First-principles data

1. MnHgF<sub>4</sub> (I4/mcm): PBE+U magnetic moment 0.0 μ_B/atom
2. Li<sub>2</sub>Br<sub>3</sub> (R-3c): PBE ΔH<sub>f</sub> -1.2 eV atom⁻¹
3. BaAuTeF (P4/nmm): PBEsol frequency of the lowest Γ-point optical mode (negative values denote imaginary frequencies) -37.37 cm⁻¹
4. Ru<sub>2</sub>Fe<sub>2</sub>Al<sub>3</sub>C<sub>2</sub> (P4/mmm): PBE atomic volume 11 Å^3/atom